DFT results

We ran DFT-PBEsol on hcp Sr (space group P63/mmc) (remark: doubtful) and found that its thermal expansion coefficient along the c axis at 300 K is 22.50 10⁻⁶/K. As measured, Sr (fcc, Fm-3m) has a linear thermal expansion coefficient of 22.5 10⁻⁶/K (293 K).
We ran DFT-PBEsol on delafossite silver aluminate (space group R3̄m) (external pressure of 12 GPa) (remark: doubtful: two programs disagree under PBEsol) and found that its thermal expansion coefficient along the c axis at 300 K is 0.000 10⁻⁶/K.